Calculated properties

monoclinic HfMoSn2S8 (C2/m) / PBEsol / cell volume per atom 22 Å³ per atom
tetragonal Rb2HfBrI5 (I4mm) / rev-vdW-DF2 (remark: doubtful: it includes the strain energy of another functional's geometry) / ΔHf -1.6 eV atom⁻¹
monoclinic PbZn3TeSe3 (Pm) / BEEF-vdW / cell volume per atom 29 Å³ per atom
Ga2BiSb (P-4m2) / LDA / energy of mixing ΔE_mix (reference states: GaSb and GaBi, both in space group F-43m) 6.298 meV atom⁻¹
TaNb5Co2 (I4/mmm) / HSE06 / calculated E_gap 0.0 eV
Pb4S3Te (C2/m) / PET-OMAD-S (machine-learned potential) / ΔHf -0.5 eV atom⁻¹
monoclinic CaAl2O4 (P2_1/m) / PBE0 / calculated E_gap 7.6 eV
Cs4SSe (P4/mmm) / LAK / calculated E_gap 2.0 eV
trigonal Ba2CaTe3 (P-3m1) / r2SCAN / hole effective mass (harmonic mean over directions) 0.433 mₑ
monoclinic BiSbAlS4Cl (Cm) / HSE06+D3(BJ) / frequency of the lowest Γ-point optical mode (negative values denote imaginary frequencies) 53.85 1/cm
tetragonal ordered ZnSe0.4Te0.6 (I-4m2) / HSE06 / elastic Debye temperature θD 243.0 K
orthorhombic Rb3NbO4 (Imm2) / SCAN+rVV10 / ΔHf -2.4 eV atom⁻¹
monoclinic PdPtNi2Te8 (C2/m) / PET-OMat-S (machine-learned potential) (remark: doubtful: it includes the strain energy of another functional's geometry) / energy of mixing ΔE_mix (reference states: PtNiTe4 and PdNiTe4, both in space group P2/m) 1.402 meV atom⁻¹
fluorite-type CoSi2, +6.75% [110]/[001] shear strain / HSE03 / calculated E_gap 0.0 eV
stannite Cu2HgSiTe4, under uniaxial strain of -0.8% in the [100] direction / r2SCAN / frequency of the lowest Γ-point optical mode (negative values denote imaginary frequencies) 36.08 1/cm
monoclinic Zr2CoSi2 (C2/m) / r2SCAN / shortest Co–neighbor distance in the first coordination shell 2.255 Å / longest Co bond length in the first coordination shell 2.405 Å